{"formula": "Sc₂AgAl", "sg": "Fm-3m", "xc": "r2SCAN meta-GGA", "formation energy from the elements [eV atom⁻¹]": -0.4}
{"formula": "Y₂AgAu₄Al₃", "sg": "P-4m2", "xc": "r2SCAN meta-GGA", "hyperbolic spectral bandwidth Δ(ħω) [eV]": 0.00, "average interband ε₂ between 800 and 2500 nm": 37}